DFT results

## silica, thin film exposing the (001) face, t ≈ 8 Å, outermost Si atoms replaced with Sn
PBE results
EA: 4.46 eV

## La$_{4}$Mn$_{7}$CoGe$_{4}$ in No. 160
LDA results
E$_{f}$: -0.21 eV/atom